First-principles data

rhombohedral GdBrCl (R3m) by r2SCAN+rVV10 fit to orders, Monte Carlo → ordering temperature from exchange parameters fitted to different magnetic orderings 345 K
orthorhombic CrSeI (Pmmn) by r2SCAN+rVV10 fit to orders, Monte Carlo → ordering temperature from exchange parameters fitted to different magnetic orderings 227 K